Computed values

Zr2BeP (P21/m) was studied in r²SCAN, where its plasma energy ħω_p equals 3.73 eV, its root-mean-square Fermi velocity equals 4.24 ×10⁵ m/s, its ρ·λ equals 16.1 ×10⁻¹⁶ Ω m², its smallest intraband plasma frequency equals 2.69 eV, its maximum plasma frequency equals 4.91 eV and its best-axis ρλ equals 9.76 ×10⁻¹⁶ Ω m².
Within r²SCAN, Mg5Au6 (Immm) is found to have a plasma energy ħω_p of 6.73 eV, a root-mean-square Fermi velocity of 10.9 ×10⁵ m/s, a ρ·λ of 12.4 ×10⁻¹⁶ Ω m², a smallest intraband plasma frequency of 5.81 eV, a maximum plasma frequency of 7.28 eV and a best-axis ρλ of 10.7 ×10⁻¹⁶ Ω m².
Zr3NiRhCuAl3 (P-6) was studied in r²SCAN, where its plasma energy ħω_p equals 2.90 eV, its root-mean-square Fermi velocity equals 4.21 ×10⁵ m/s, its ρ·λ equals 25.9 ×10⁻¹⁶ Ω m², its smallest intraband plasma frequency equals 1.05 eV, its maximum plasma frequency equals 4.80 eV and its best-axis ρλ equals 9.65 ×10⁻¹⁶ Ω m².
La2ZrIr4Ge3 (P-4m2) was studied in r²SCAN, where its plasma energy ħω_p equals 3.02 eV, its root-mean-square Fermi velocity equals 4.11 ×10⁵ m/s, its ρ·λ equals 23.1 ×10⁻¹⁶ Ω m², its smallest intraband plasma frequency equals 2.29 eV, its maximum plasma frequency equals 3.32 eV and its best-axis ρλ equals 19.0 ×10⁻¹⁶ Ω m².
Within r²SCAN, PtAg5Au4 (P4/mmm) is found to have a plasma energy ħω_p of 7.46 eV, a root-mean-square Fermi velocity of 11.3 ×10⁵ m/s, a ρ·λ of 10.5 ×10⁻¹⁶ Ω m², a smallest intraband plasma frequency of 6.25 eV, a maximum plasma frequency of 7.99 eV and a best-axis ρλ of 8.91 ×10⁻¹⁶ Ω m².
Within r²SCAN, RhPdGe (F-43m) is found to have a plasma energy ħω_p of 5.90 eV, a root-mean-square Fermi velocity of 6.94 ×10⁵ m/s and a ρ·λ of 11.2 ×10⁻¹⁶ Ω m².
Within r²SCAN, Ni3Pt (P4/mmm) is found to have a plasma energy ħω_p of 6.92 eV, a root-mean-square Fermi velocity of 4.03 ×10⁵ m/s, a ρ·λ of 5.28 ×10⁻¹⁶ Ω m², a smallest intraband plasma frequency of 6.33 eV, a maximum plasma frequency of 7.19 eV and a best-axis ρλ of 4.86 ×10⁻¹⁶ Ω m².
WNi2Rh3 (Cmmm) was studied in r²SCAN, where its plasma energy ħω_p equals 4.64 eV, its root-mean-square Fermi velocity equals 3.70 ×10⁵ m/s, its ρ·λ equals 9.19 ×10⁻¹⁶ Ω m², its smallest intraband plasma frequency equals 4.08 eV, its maximum plasma frequency equals 5.19 eV and its best-axis ρλ equals 7.59 ×10⁻¹⁶ Ω m².
Gd3Co3Ga (Cmcm) was studied in r²SCAN, where its plasma energy ħω_p equals 2.65 eV, its root-mean-square Fermi velocity equals 2.82 ×10⁵ m/s, its ρ·λ equals 22.0 ×10⁻¹⁶ Ω m², its smallest intraband plasma frequency equals 2.25 eV, its maximum plasma frequency equals 3.31 eV and its best-axis ρλ equals 14.7 ×10⁻¹⁶ Ω m².
Within r²SCAN, YAl (Pbcm) is found to have a plasma energy ħω_p of 2.11 eV, a root-mean-square Fermi velocity of 2.64 ×10⁵ m/s, a ρ·λ of 32.2 ×10⁻¹⁶ Ω m², a smallest intraband plasma frequency of 1.50 eV, a maximum plasma frequency of 2.71 eV and a best-axis ρλ of 20.6 ×10⁻¹⁶ Ω m².
La2Cu (Cmcm) was studied in r²SCAN, where its plasma energy ħω_p equals 3.66 eV, its root-mean-square Fermi velocity equals 3.51 ×10⁵ m/s, its ρ·λ equals 14.0 ×10⁻¹⁶ Ω m², its smallest intraband plasma frequency equals 2.99 eV, its maximum plasma frequency equals 4.19 eV and its best-axis ρλ equals 10.8 ×10⁻¹⁶ Ω m².
Nb12WAl3 (Pmmm) was studied in r²SCAN, where its plasma energy ħω_p equals 2.93 eV, its root-mean-square Fermi velocity equals 2.48 ×10⁵ m/s, its ρ·λ equals 15.5 ×10⁻¹⁶ Ω m², its smallest intraband plasma frequency equals 2.68 eV, its maximum plasma frequency equals 3.07 eV and its best-axis ρλ equals 14.3 ×10⁻¹⁶ Ω m².
Within r²SCAN, ZrTaNi6 (P-6m2) is found to have a plasma energy ħω_p of 3.12 eV, a root-mean-square Fermi velocity of 3.39 ×10⁵ m/s, a ρ·λ of 18.9 ×10⁻¹⁶ Ω m², a smallest intraband plasma frequency of 2.59 eV, a maximum plasma frequency of 3.98 eV and a best-axis ρλ of 9.96 ×10⁻¹⁶ Ω m².
V12GaAs3 (Pmmm) was studied in r²SCAN, where its plasma energy ħω_p equals 2.68 eV, its root-mean-square Fermi velocity equals 1.88 ×10⁵ m/s, its ρ·λ equals 14.7 ×10⁻¹⁶ Ω m², its smallest intraband plasma frequency equals 2.56 eV, its maximum plasma frequency equals 2.86 eV and its best-axis ρλ equals 13.9 ×10⁻¹⁶ Ω m².
Pd2CuAg2 (C2/c) was studied in r²SCAN, where its plasma energy ħω_p equals 5.49 eV, its root-mean-square Fermi velocity equals 7.49 ×10⁵ m/s, its ρ·λ equals 12.7 ×10⁻¹⁶ Ω m², its smallest intraband plasma frequency equals 5.36 eV, its maximum plasma frequency equals 5.62 eV and its best-axis ρλ equals 12.0 ×10⁻¹⁶ Ω m².
Within r²SCAN, Cu14AuSn (Amm2) is found to have a plasma energy ħω_p of 6.55 eV, a root-mean-square Fermi velocity of 8.14 ×10⁵ m/s, a ρ·λ of 9.97 ×10⁻¹⁶ Ω m², a smallest intraband plasma frequency of 6.42 eV, a maximum plasma frequency of 6.62 eV and a best-axis ρλ of 9.77 ×10⁻¹⁶ Ω m².